First-principles data

| Formula | Symmetry | Method | Bulk elastic modulus [GPa] |
|---|---|---|---|
| ordered Ba1.5Sr0.5Ge | Pmc21 | r²SCAN | 26 |
| LiMg2AsI2 | P-3m1 | r2SCAN+rVV10 | 35 |